Calculated properties

Formula	Space group	Method	Result
scheelite-type BaMoO4	I41/a	Boltzmann equation in r2SCAN+U	r2SCAN+U coherence fraction κC/(κP + κC) at room temperature 9 %; r2SCAN+U Boltzmann-transport phonon thermal conductivity anisotropy factor (highest/lowest direction) at room temperature 1.23; lattice thermal conductivity along the least conductive direction at room temperature (BTE, r2SCAN+U) 2.29 W/m·K; mean phonon Γ/ω (r2SCAN+U, 300 K) 2.3 %; κl,avg (300 K, phonon BTE, r2SCAN+U) 2.63 W/m·K
Ti₂V₄O₉	P3̄c1	Boltzmann equation in r2SCAN+U	r2SCAN+U coherence fraction κC/(κP + κC) at room temperature 4 %; mean phonon Γ/ω (r2SCAN+U, 300 K) 1.0 %
TlTiVO₅	P2₁2₁2₁	Boltzmann equation in r2SCAN+U	r2SCAN+U coherence fraction κC/(κP + κC) at room temperature 36 %; r2SCAN+U Boltzmann-transport phonon thermal conductivity anisotropy factor (highest/lowest direction) at room temperature 5.71; lattice thermal conductivity along the least conductive direction at room temperature (BTE, r2SCAN+U) 0.39 W/m·K; mean phonon Γ/ω (r2SCAN+U, 300 K) 4.3 %; κl,avg (300 K, phonon BTE, r2SCAN+U) 1.30 W/m·K
Ca₂CuNi₂V₃O₁₂	Iba2	Boltzmann equation in r2SCAN+U	r2SCAN+U coherence fraction κC/(κP + κC) at room temperature 40 %; mean phonon Γ/ω (r2SCAN+U, 300 K) 2.7 %
PbCoSiO₄	P2₁	Boltzmann equation in r2SCAN+U	r2SCAN+U coherence fraction κC/(κP + κC) at room temperature 31 %; mean phonon Γ/ω (r2SCAN+U, 300 K) 3.8 %
Sr₂AgCu₂V₃O₁₂	C2/c	Boltzmann equation in r2SCAN+U	r2SCAN+U coherence fraction κC/(κP + κC) at room temperature 62 %; mean phonon Γ/ω (r2SCAN+U, 300 K) 4.5 %